DFT results

Calculations on tetragonal SnBe2GeP4 [I-4] (biaxially strained by -1.5% in the (001) plane, cell otherwise fixed) with PET-OMat-S+D3(BJ) (machine-learned potential) (remark: without LO-TO splitting) yield a top zone-centre optical mode of 661 cm^-1. With PET-MAD-S 1.6 (machine-learned potential), we obtain for ZrZn2Ge [P4/mmm] (remark: without LO-TO splitting) a top zone-centre optical mode of 244 cm^-1. With r2SCAN, we obtain for tetragonal Ru2MnHf [P4/mmm] (remark: without LO-TO splitting) a top zone-centre optical mode of 237 cm^-1. With HSE06, we obtain for HgNi [Pm-3m] (-0.75% biaxial strain in the (001) plane) (remark: without LO-TO splitting) a top zone-centre optical mode of 181 cm^-1. With r2SCAN+D3(BJ), we obtain for trigonal Zr3S2Se2Te2 [P3m1] (remark: without LO-TO splitting) a top zone-centre optical mode of 305 cm^-1. Calculations on MgCu2SiSe3Te [Cm] with PBEsol (remark: without LO-TO splitting) yield a top zone-centre optical mode of 390 cm^-1. With PET-MAD-S 1.6 (machine-learned potential), we obtain for tetragonal MgPb2S2Se [I4/mmm] (remark: without LO-TO splitting) a top zone-centre optical mode of 272 cm^-1. With r2SCAN+D3(BJ), we obtain for trigonal Zr3HfS3Se5 [P3m1] (remark: without LO-TO splitting) a top zone-centre optical mode of 327 cm^-1.